{"compound": "Mn-for-Co substitution at the coincidence-site-lattice interface of CoSi2(111) (Si-terminated) and TaN(0001) (WC-type, Ta-terminated)", "system": "solute replacing Co, d = 1.8 Å from the interface plane, solute density 1/0.86 nm⁻², coincidence cell 7:12, twist 10.9°, ε(TaN) = -2.2%, -2.2%", "method": "DFT (r2SCAN)", "remark": "not checked against measurements; an idealized interface, with no sites tried inside the TaN", "solute segregation energy, referenced to a substitutional site in bulk CoSi2 (negative values favour segregation) [eV]": -0.63}
{"compound": "4H-SiC", "system": "magnesium incorporated on the silicon sublattice paired with vanadium incorporated on the silicon sublattice, 4H polytype, charge 0, spin 1/2, on the hexagonal site of Si and the quasi-cubic site of Si, about C1 symmetry, nucleus: Mg with 4 C at 2.06 to 2.16 Å, part of the defect, 2.16 Å from the atom with the most spin", "method": "hybrid DFT (HSE06)", "remark": "rough, as it's sensitive to the k-mesh; the isotropic part lacks core polarization", "smallest-magnitude principal value of the ²⁵Mg hyperfine tensor [MHz]": 2.14, "intermediate-magnitude principal value of the ²⁵Mg hyperfine tensor [MHz]": 12.1, "²⁵Mg principal hyperfine coupling constant of largest magnitude [MHz]": 12.4}
{"compound": "gaseous ZrH", "system": "name: zirconium monohydride", "method": "CCSD(T)//ωB97X-D3(BJ)", "remark": "a ground state's spin is unsure", "EA_ad [eV]": 0.94}
{"compound": "LaF3(0001) slab", "system": "ligand transfer F* + BF2Cl → Cl* + BF3, which hands Cl to a top La atom (originally bonded to 9 F), in-plane supercell area: 1.33 nm2", "method": "r2SCAN+rVV10", "remark": "this method missed its lab check on barriers; a higher saddle may lie on the way; a lower path may exist; a more strongly bound state lies off this path", "maximum energy climb along the path through desorption, from any state to a later one [eV]": 0.59}
{"compound": "amorphous HfO2 with 6.7 OH per nm², then modified (added HCl: 3.3 per nm²)", "system": "recoil ejection of HfCl(OH2) from the surface, kick along the outward normal to the group fragment of 1 Hf, 1 Cl, 1 O and 2 H as a whole, which has 5 Hf-O bonds to the surface and whose Hf lies 2.37 Å below the highest atom, 1.19 nm² cell at 0 K, one trajectory after a recoil of 11.6 eV, the departing fragment being the kicked atoms with any ligands that hung on them, less any that have broken away", "method": "r2SCAN molecular dynamics", "remark": "may be off, as the trajectory didn't conserve energy well; a learned potential made the glass", "m_sph of the departing fragment at t = 17.8 fs [Bohr magnetons]": 0.00, "m_sph of the departing fragment at t = 37.3 fs [Bohr magnetons]": 0.00, "m_sph of the departing fragment at t = 61.3 fs [Bohr magnetons]": 0.00, "m_sph of the departing fragment at t = 94.3 fs [Bohr magnetons]": 0.00, "m_sph of the departing fragment at t = 140.8 fs [Bohr magnetons]": 0.00, "m_sph of the departing fragment at t = 206.8 fs [Bohr magnetons]": 0.00}
{"compound": "gaseous SbCl3(PMe3)", "system": "name: trichloro(trimethylphosphine)antimony", "method": "binary-encounter-Bethe (BEB) theory on G0W0 levels//ωB97X-D3(BJ)", "remark": "not checked against measurements", "electron energy at the ionization cross section maximum [eV]": 65}
{"compound": "short-circuited TiB2(0001)/ZrO2(001)/TiB2(0001) capacitor with a polar Pca2_1 film and Ti-terminated electrodes", "system": "tFE = 8 cation layers, TiB2 (AlB2 type) strained to the FE, abrupt interfaces, single domain, P referenced to Fm-3m fluorite", "method": "TASK on r2SCAN+rVV10 geometries", "remark": "not checked against measurements; the film became distorted at an interface", "E⊥ in the film (normal to the film plane, negative if opposing P) [MV/cm]": -2.7}
{"compound": "the reaction SiClCH2CHCH2* → CH2CHCH2* + SiCl* on Co/Si-terminated CoSi2(110)", "method": "optB88-vdW//rev-vdW-DF2", "remark": "the same calculation in rev-vdW-DF2 missed its lab check; the surface itself rearranges", "activation barrier relative to the adsorbed reactant [eV]": 1.19}
{"compound": "amorphous In-Ga oxide (In:Ga = 1:2)", "system": "O atom (neighbours Ga at 1.82 Å (which has 4 O), Ga at 1.91 Å (5 O), In at 2.12 Å (6 O)), defect-free, quenched sample 6, 1 eV broadening, energy scale calibrated to ZnO's measured peak", "method": "r2SCAN with half a core hole", "remark": "not checked against measurements; a learned potential made the glass", "O K-edge absorption intensity at the top of peak 1 of 3 (as a cross section) [Mb]": 0.78, "peak absorption cross section at the oxygen K edge (2nd peak out of 3) [Mb]": 1.14, "O K-edge NEXAFS cross section at the 3rd of 3 maxima [Mb]": 0.91}
{"compound": "amorphous ternary oxide containing indium and zinc in a mole ratio of 1 to 2", "system": "O atom (of a hydroxyl; neighbours Zn at 1.92 Å (which has 4 O), Zn at 2.04 Å (4 O), In at 2.35 Å (6 O); H at 1.000 Å; 1.0 Å from the defect) at interstitial H (charge -1; as a hydroxyl; nearest metals Zn at 2.3 Å, Zn at 2.4 Å, In at 2.8 Å, Zn at 3.0 Å and In at 3.0 Å)", "method": "HSE06 on r2SCAN geometries", "remark": "such values missed their lab check; a learned potential made the glass; it may ionize in a larger cell; metals trap two of the electrons, and in HSE06 such forms are almost never as stable as charge +1", "¹⁷O quadrupolar coupling constant C_Q [MHz]": -3.98, "electric field gradient asymmetry parameter": 0.36}
{"compound": "TiN(111), with a full layer of F in the places of the next N", "system": "recoil ejection of N from the surface, 0.93 nm² slab at 0 K, N launched along the outward normal from 2.45 Å below the top atom, 6 bonds to substrate Ti", "method": "r2SCAN+rVV10 on r2SCAN geometries", "remark": "not checked against measurements", "unrelaxed binding energy of N (cost of removal as a neutral atom, all atoms fixed) [eV]": 8.55}
{"compound": "Si(110), with one H on each top Si atom", "system": "etch step (*Si)(*SiH)SiI2 + HI(g) → (*Si)SiI3 + *SiH2 (HI breaking the Si-Si chain bond; once the site has reacted with 1 HI), 1.25 nm² cell", "method": "r2SCAN+rVV10", "remark": "not checked against measurements", "ΔE_ads prior to reaction (< 0 when bound) [eV]": -0.26}
{"compound": "ZrSi2", "space_group": "Cmcm, #63", "system": "migration of the helium interstitial, transport along [010], the axis of lowest mobility", "method": "RPBE + harmonic transition-state theory on rescaled r2SCAN geometries and vibrations", "remark": "not checked against measurements; most of the impurity would be trapped at vacancies, so a measured diffusivity would be lower; reaching this path from the most stable site may cost more", "log10 diffusivity (m²/s, T = 100 °C)": -30.8, "log10 diffusivity (m²/s, T = 400 °C)": -19.5, "log10 diffusivity (m²/s, T = 800 °C)": -14.2, "diffusion Ea (local Arrhenius slope, 400 °C) [eV]": 1.88, "log₁₀[D₀/(m² s⁻¹)] at 400 °C": -5.4}
{"compound": "TS2 for aqueous In–As hydrolysis of In(OH)2(H2O)-AsH2 (InAs cluster model) by H2O", "system": "no further explicit waters, etchant at 1 mol/L, hydrolysis; at this point: In-As breaks", "method": "ωB97M-V/SMD//B3LYP-D4", "In-As WBO (bond to leaving group)": 0.17, "IAO charge on the central In atom [e]": 1.58, "IAO atomic charge on the departing As atom [e]": 0.17}
{"compound": "amorphous In-Ga oxide (In:Ga = 3:1)", "system": "O atom (bonded to 3 In and 1 Ga at 1.91 to 2.25 Å), defect-free, quenched sample 8", "method": "r2SCAN with semicore states", "remark": "such values missed their lab check; a learned potential made the glass", "¹⁷O quadrupolar coupling constant C_Q [MHz]": -2.42}
{"compound": "C-type Y2O3", "system": "calcium-hafnium pair (CaY–HfY), charge -1, spin 1/2, on the Y site with 6 O at a mean 2.28 Å and the Y site with 6 O at a mean 2.28 Å, about C1 symmetry, nucleus: O with 4 Y at 2.21 to 2.28 Å, 4.16 Å from the atom with the most spin", "method": "PBEsol on HSE06 geometries", "¹⁷O A_iso [MHz]": -12.4, "A_dip(¹⁷O) (A∥ = A_iso + 2A_dip) [MHz]": -2.68, "oxygen-17 quadrupole coupling constant (QCC) [MHz]": -0.84, "site spin magnetisation (Voronoi-cell integration) [electrons]": 0.056}
{"compound": "amorphous In-Ga oxide (In:Ga = 1:5)", "system": "O atom (neighbours Ga at 1.83 Å (which has 4 O), Ga at 1.85 Å (4 O), Ga at 1.98 Å (5 O)), defect-free, quenched sample 1, 1 eV broadening, energy scale calibrated to ZnO's measured peak", "method": "r2SCAN with a full core hole", "remark": "not checked against measurements; a learned potential made the glass", "O K-edge absorption intensity at the top of peak 1 of 2 (as a cross section) [Mb]": 1.34, "peak absorption cross section at the oxygen K edge (2nd peak out of 2) [Mb]": 0.58}
{"compound": "zinc-blende GaAs", "space_group": "F-43m", "system": "Pd on Ga's site, net spin 2 μB at charge +1 and 3 μB at charge 0", "method": "hybrid DFT (HSE06)", "remark": "the spin is unsure; such energies were too low in their lab check", "vertical emission energy for radiative capture of an electron by the defect in charge state +1 [eV]": 1.18, "vertical electron photoionization energy of the defect in charge state 0 [eV]": 1.33, "Franck-Condon photoionization energy for hole release from charge +1 [eV]": 0.17}
{"compound": "amorphous In-Ga-Zn-O (In:Ga:Zn = 2:1:1)", "system": "O atom (neighbours Zn at 1.91 Å (which has 4 O), Zn at 1.98 Å (4 O), In at 2.20 Å (5 O), In at 2.39 Å (6 O); 2.67 Å from the defect) at an O vacancy (charge +2; the missing O was bonded to 3 In and 1 Zn; nearest metals In at 2.2 Å, In at 2.6 Å, Zn at 2.7 Å, In at 2.7 Å and In at 3.3 Å), 1 eV broadening, energies calibrated against the measured ZnO peak", "method": "LAK with a full core hole on r2SCAN geometries", "remark": "such values missed their lab check; a learned potential made the glass; includes a lasting rearrangement of the glass", "onset energy of the oxygen K-edge NEXAFS spectrum at the 0.25 Mb level [eV]": 531.55, "absorption-weighted mean photon energy ⟨E⟩ at the O K edge from 528 to 548 eV [eV]": 538.29, "O K-edge XAS peak position (1st of 4 peaks) [eV]": 534.3, "O K-edge photoabsorption peak location (no. 2 of 4) [eV]": 539.0, "energy of the 3rd of 4 peaks in the O K-edge XAS spectrum [eV]": 544.4, "energy position of peak 4 of 4 in the O K-edge X-ray absorption near-edge structure [eV]": 546.6}
{"compound": "ordered GeSe0.25S0.75", "space_group": "P-1, #2", "system": "antimony incorporated on the selenium sublattice (SbSe), chemically ordered alloy", "method": "DD-RSH-CAM", "remark": "a charge may not be stable; a further charge may be stable; this method missed its lab check", "most positive thermodynamically stable charge state [e]": 1}
{"compound": "bilayer of GaSe-type Ga2SSe (Se-Ga-Ga-S from the bottom) on GaSe-type Ga2SSe (S-Ga-Ga-Se from the bottom) sliding from AbbA BaaB to AbbA CbbC stacking", "system": "atomic planes listed from the bottom, A/B/C for anions and a/b/c for cations", "method": "optB86b-vdW", "remark": "not checked against measurements", "a (fixed at the monolayer value) [Å]": 3.684}
{"compound": "surface reaction SiH3N(C(CH3)(NCH(CH3)2))(CH(CH3)2)(ads) → iPr-amd(ads) + SiH3(ads) on Co(0001)", "system": "iPr-amd: N,N'-diisopropylacetamidinate", "method": "optB88-vdW//rev-vdW-DF2", "remark": "the same calculation in rev-vdW-DF2 missed its lab check; a lower, chelated state may have been missed; the path may rise further; it probably has a faster way to split; only an estimate, as no saddle converged; further bonds break past the saddle", "activation barrier relative to the adsorbed reactant [eV]": 0.35}
{"compound": "InP", "system": "nitrogen-sulfur pair (NP–SP), defect charge of +1", "method": "DFT (r2SCAN)", "remark": "such values missed their lab check, which had only other elements; one k-point can split like atoms by about 0.3 eV", "In 3d EB(defective) − EB(pristine) in the initial-state picture for an atom 1.4 Å from the defect centre [eV]": 0.88, "In 3d core-electron binding energy shift ΔCEBE referenced to defect-free bulk (initial-state model, mean of 2 atoms at a distance of 3.1 Å from the defect centre) [eV]": 0.48, "In 3d core-electron binding energy shift ΔCEBE referenced to defect-free bulk (initial-state model, mean of 2 atoms at a distance of 3.4 Å from the defect centre) [eV]": 0.59, "P 2p core-electron binding energy shift ΔCEBE referenced to defect-free bulk (initial-state model, mean of 4 atoms at a distance of 3.5 Å from the defect centre) [eV]": 0.29, "In 3d EB(defective) − EB(pristine) in the initial-state picture for an atom 4.1 Å from the defect centre [eV]": 0.46, "In 3d EB(defective) − EB(pristine) in the initial-state picture for an atom 4.5 Å from the defect centre [eV]": 0.67}
{"compound": "Pca2₁ Hf0.75Zr0.25O2 with 3.12% Si on the cation sites", "system": "zero external stress, single Hf23Zr8SiO64 SQS cell, concerted ferroelectric switching by O migration across the cation layers via Pbcm", "method": "r2SCAN+rVV10", "remark": "not checked against measurements", "activation barrier for ferroelectric switching [meV per formula unit]": 170.1, "E_reversed − E_initial (dopants fixed in place) [meV per formula unit]": -1.2, "Ps = ΔP/2 along the c axis [μC/cm²]": 73.2}
{"compound": "initially adsorbate-free Cu(111) slab with H added at an areal density of 6.1 nm⁻²", "system": "recoil ejection of Cu from the surface, kick along the outward normal to Cu, 9 Cu-Cu and 2 Cu-H bonds to the surface, 0.94 Å below the highest atom, 0.66 nm² cell at 0 K, one trajectory at 5.279 eV recoil", "method": "r2SCAN molecular dynamics", "increase in potential energy at t = 13.99 fs [eV]": 0.28, "increase in potential energy at t = 27.19 fs [eV]": 0.76, "increase in potential energy at t = 40.39 fs [eV]": 1.46, "increase in potential energy at t = 55.79 fs [eV]": 2.35, "increase in potential energy at t = 73.39 fs [eV]": 3.29, "increase in potential energy at t = 99.79 fs [eV]": 4.31}
{"compound": "isolated Al(ads) at step B (triangular microfacet) of Re(0001)", "method": "transition-state theory on r2SCAN+rVV10", "remark": "this method missed its lab check on barriers", "hopping rate per path along the step edge, at its foot, at 25 °C [s⁻¹]": 2e+06, "hopping rate per path along the step edge, at its foot, at 100 °C [s⁻¹]": 3.6e+07, "hopping rate per path along the step edge, at its foot, at 250 °C [s⁻¹]": 9.9e+08, "hopping rate per path along the step edge, at its foot, at 400 °C [s⁻¹]": 6.2e+09}
{"compound": "monoclinic ZrO2", "space_group": "P21/c", "system": "Mn on Zr's site, charge -2, spin 5/2, about C1 symmetry, nucleus: Mn with 7 O at 2.09 to 2.45 Å, part of the defect and with the most spin", "method": "PBEsol on HSE06 geometries", "remark": "transition-metal guests' couplings missed their lab check; the orbital term is left out, and may be large", "⁵⁵Mn isotropic hyperfine coupling constant [MHz]": -138, "⁵⁵Mn anisotropic hyperfine coupling b (A∥ = a + 2b) [MHz]": -0.62}
{"compound": "first transition state for acid hydrolysis with H3O⁺ of the In-P bond between InCl2(H2O) and PH2 in an InP cluster model, in water", "system": "3 further explicit waters, etchant at 1 mol/L, hydrolysis; at this point: 2 H transfers", "method": "B3LYP-D4/C-PCM", "In–P distance to the leaving group [Å]": 2.528, "imaginary frequency (absolute value) [1/cm]": 1113}
{"compound": "Ir(EtCp)(cod) adsorbed on Ir(111) precovered with 3.7 CO per nm²", "system": "1.61 nm² cell, cod: 1,5-cyclooctadiene", "method": "RPBE//rev-vdW-DF2", "remark": "the same calculation in rev-vdW-DF2 missed its lab check on clean surfaces", "E_ads (negative if bound) [eV]": 0.89}
{"compound": "amorphous In-Ga-Zn-O (In:Ga:Zn = 3:2:1)", "system": "O atom (bonded to 2 Ga and 1 Zn; 3.29 Å from the defect) at an O vacancy holding one H (charge -1; as H on metal; the missing O was bonded to 2 In, 1 Ga and 1 Zn; nearest metals Ga at 1.9 Å, Zn at 2.1 Å, In at 2.2 Å, In at 2.4 Å and In at 3.6 Å)", "method": "HSE06 on r2SCAN geometries", "remark": "such values missed their lab check; a learned potential made the glass; it may ionize in a larger cell; metals trap two of the electrons, and in HSE06 such forms are almost never as stable as charge +1", "¹⁷O quadrupolar coupling constant C_Q [MHz]": 5.79}
{"compound": "CH3CH(CH3)OH* → CH3CH(CH3)O* + H* on Ru(0001) precovered with 4.9 C2H5/nm²", "system": "periodic surface cell of 1.02 square nanometres", "method": "rev-vdW-DF2", "remark": "this method missed its lab check on clean surfaces' barriers; the layer has a lower arrangement that the search missed; the search may have missed a lower arrangement of the layer; any barrier to entering the layer is left out", "transition-state energy relative to the gas-phase reactant [eV]": 0.03}
{"compound": "SiH4 adsorbed on Mo(321) with an F precoverage of 10.8 nm⁻²", "system": "periodic surface cell of 1.11 square nanometres", "method": "r2SCAN+rVV10//rev-vdW-DF2", "remark": "the same calculation in rev-vdW-DF2 missed its lab check on clean surfaces; the layer rearranges into a higher form than its reference, and a lower one may exist; an adsorbed state may be short-lived; it may split as it lands", "E_ads (negative if bound) [eV]": -0.96}